Benchmark for Tb3CuSiSe7 (P63)

Density: calculated: r2SCAN 6.7 g/cm³ | expt.: 6.595 g/cm³ (hexagonal, calculated from X-ray cell)